DFT results

| Formula | Case | Theory | Remark | Mean length of the stretching bonds [Å] |
|---|---|---|---|---|
| silicon (001) (clean, 2x1 reconstruction) | band of the Si-H stretch of SiH bonded to two Cl and Ge (one mode per cell) at the reacting site after the step SiH2Cl2(g) → SiHCl2* + H* (at the two atoms of one dimer (bare Ge and bare Ge)), lateral cell size 2.4 nm² | PBEsol | the product may have lower forms | 1.497 |